Computed values

Calculations on PdNiBi (P-62m) with r2SCAN+rVV10 yield a volume of 17.4 Å³/atom.

Calculations on Fr₂CuAgSO₃ (Cm) with HSE06 yield a volume of 28.5 Å³/atom.

Calculations on CaMg2Al2 (I4/mmm) with r2SCAN yield a lowest optical phonon at the zone centre (negative if imaginary) of 130.6 cm⁻¹.

With r2SCANh+SOC, we obtain for SbSO₃F (P2₁/m) a computed smallest direct gap of 5.081 eV.